Calculated properties

Formula; Case; Method; Remark; Thermodynamic threshold (T = 0 K) [eV]
gas-phase dissociative electron attachment e⁻ + CoCl2(SMe2) → CoCl2⁻ + Me2S; -; CCSD(T)//ωB97X-D3(BJ); not checked against measurements; -1.48
the gas-phase ion-pair formation e⁻ + BMe2(hfac) → BMe(hfac)⁺ + CH3⁻ + e⁻; hfac: hexafluoroacetylacetonato; PBE0-D3(BJ)//ωB97X-D3(BJ); not checked against measurements; 9.27
gas-phase dissociative ionization e⁻ + SiF(OMe)3 → SiF(OMe)2⁺ + OCH3 + 2 e⁻; -; CCSD(T)//ωB97X-D3(BJ); not checked against measurements; 12.27
gas-phase dissociative electron attachment e⁻ + Ru(dmae) → Ru⁻ + dmae; dmae: 2-dimethylaminoethoxo; CCSD(T)//ωB97X-D3(BJ); "not checked against measurements; a ground state's spin is unsure; spin-contaminated; an atom's spin-orbit lowering may be too small"; 2.40
gas-phase dissociative electron attachment e⁻ + Pt(OH)(hfac) → Pt(hfac)⁻ + OH; hfac: hexafluoroacetylacetonato; PBE0-D3(BJ)//ωB97X-D3(BJ); "not checked against measurements; a ground state's spin is unsure"; 1.42
gas-phase dissociative ionization e⁻ + Co(tBu-dad)2 → Co(tBu-dad)⁺ + tBu-dad + 2 e⁻; tBu-dad: 1,4-di-tert-butyl-1,4-diazabutadiene; ωB97M-V//ωB97X-D3(BJ); "not checked against measurements; spin-contaminated"; 8.62
gas-phase dissociative ionization e⁻ + PtCpMe3 → PtCpMe2⁺ + CH3 + 2 e⁻; -; ωB97M-V//ωB97X-D3(BJ); not checked against measurements; 9.20
gas-phase dissociative electron attachment e⁻ + RhCp(vtms)(CO) → Rh(vtms)(CO)⁻ + Cp; vtms: vinyltrimethylsilane; ωB97M-V//ωB97X-D3(BJ); not checked against measurements; 1.83
the gas-phase ion-pair formation e⁻ + SbCl2(NHtBu) → SbCl2⁻ + NHtBu⁺ (rearranged) + e⁻; -; PBE0-D3(BJ)//ωB97X-D3(BJ); "not checked against measurements; a ground state's spin is unsure"; 5.77
the gas-phase dissociative electron attachment e⁻ + SnMe2(iPr) → SnMe2 + iPr⁻; -; CCSD(T)//ωB97X-D3(BJ); not checked against measurements; 1.61
gas-phase ion-pair formation e⁻ + HfF3(NMe2) → HfF3⁻ + NMe2⁺ (rearranged) + e⁻; -; ωB97M-V//ωB97X-D3(BJ); not checked against measurements; 8.64
gas-phase dissociative ionization e⁻ + TiCl3(dmae) → TiCl3⁺ + dmae + 2 e⁻; dmae: 2-dimethylaminoethoxo; B2GP-PLYP-D3(BJ)//ωB97X-D3(BJ); not checked against measurements; 13.55
gas-phase electron-impact dissociative ionization HfF4(C2H4) + e⁻ → F⁺ + HfF3(C2H4) + 2e⁻; -; CCSD(T)//ωB97X-D3(BJ); not checked against measurements; 23.55
gas-phase dissociative ionization e⁻ + LaH(NEtMe)2 → LaH(NEtMe) + NEtMe⁺ (rearranged) + 2 e⁻; -; ωB97M-V//ωB97X-D3(BJ); not checked against measurements; 8.79
the gas-phase ion-pair formation e⁻ + Co(CO)2(NO)(NMe3) → Co(CO)2(NMe3)⁺ + NO⁻ + e⁻; -; r2SCAN-D4//ωB97X-D3(BJ); not checked against measurements; 8.47
gas-phase dissociative electron attachment e⁻ + Te(OH)(OtBu) → Te(OtBu) + OH⁻; -; ωB97M-V//ωB97X-D3(BJ); not checked against measurements; 1.13
gas-phase DEA channel (MgF2)2 + e⁻ → MgF2⁻ + MgF2; -; CCSD(T)//ωB97X-D3(BJ); not checked against measurements; 1.91
gas-phase dissociative electron attachment e⁻ + Zr(NMe2)3(OSiH3) → Zr(NMe2)3⁻ + SiH3O; -; PBE0-D3(BJ)//ωB97X-D3(BJ); not checked against measurements; 5.60
gas-phase dissociative ionization e⁻ + LaEt2(OH) → LaEt(OH)⁺ (rearranged) + C2H5 + 2 e⁻; -; ωB97M-V//ωB97X-D3(BJ); not checked against measurements; 7.32
e + GeF4(OH2) → H2O + GeF4+ + 2e (dissociative ionization, gas phase); -; CCSD(T)//ωB97X-D3(BJ); not checked against measurements; 15.32
gas-phase dissociative electron attachment e⁻ + Zr(SiMe3)(OMe)3 → Zr(SiMe3)(OMe)2⁻ + OCH3; -; ωB97M-V//ωB97X-D3(BJ); "not checked against measurements; a ground state's spin is unsure"; 4.66
gas-phase dissociative electron attachment e⁻ + Zr(OMe)3(OSiMe3) → Zr(OMe)2(OSiMe3)⁻ + OCH3; -; PBE0-D3(BJ)//ωB97X-D3(BJ); not checked against measurements; 4.40
gas-phase dissociative electron attachment e⁻ + AlMe3(py) → AlMe2(py)⁻ + CH3; py: pyridine; CCSD(T)//ωB97X-D3(BJ); "not checked against measurements; a ground state's spin is unsure"; 2.75
gas-phase ion-pair formation e⁻ + AsH2(SMe) → AsH2⁻ + SMe⁺ (rearranged) + e⁻; -; PBE0-D3(BJ)//ωB97X-D3(BJ); not checked against measurements; 9.29
gas-phase dissociative electron attachment e⁻ + AsMe2(NEtMe) → AsMe(NEtMe)⁻ + CH3; -; CCSD(T)//ωB97X-D3(BJ); not checked against measurements; 1.84
gas-phase dissociative electron attachment e⁻ + VEt4 → VEt3⁻ (rearranged) + C2H5; -; B2GP-PLYP-D3(BJ)//ωB97X-D3(BJ); not checked against measurements; 1.39
gas-phase dissociative ionization e⁻ + AsH2(NMe2) → AsH2 + NMe2⁺ (rearranged) + 2 e⁻; -; PBE0-D3(BJ)//ωB97X-D3(BJ); not checked against measurements; 8.06
gas-phase dissociative electron attachment e⁻ + LaCp2Br → LaCp2⁻ + Br; -; B2GP-PLYP-D3(BJ)//ωB97X-D3(BJ); "not checked against measurements; a ground state's spin is unsure"; 4.42
gas-phase dissociative electron attachment e⁻ + B(NH2)(NHtBu)2 → B(NH2)(NHtBu)⁻ + NHtBu; -; r2SCAN-D4//ωB97X-D3(BJ); not checked against measurements; 4.58
the gas-phase ion-pair formation e⁻ + RhCp(vtms) → Rh(vtms)⁺ (rearranged) + Cp⁻ + e⁻; vtms: vinyltrimethylsilane; PBE0-D3(BJ)//ωB97X-D3(BJ); not checked against measurements; 8.04
the gas-phase dissociative electron attachment e⁻ + BMe2(SiMe3) → BMe2⁻ + SiMe3; -; ωB97M-V//ωB97X-D3(BJ); not checked against measurements; 3.66
gas-phase dissociative electron attachment e⁻ + Mg(NHMe)(NEtMe) → Mg(NHMe)⁻ + NEtMe; -; r2SCAN-D4//ωB97X-D3(BJ); not checked against measurements; 1.71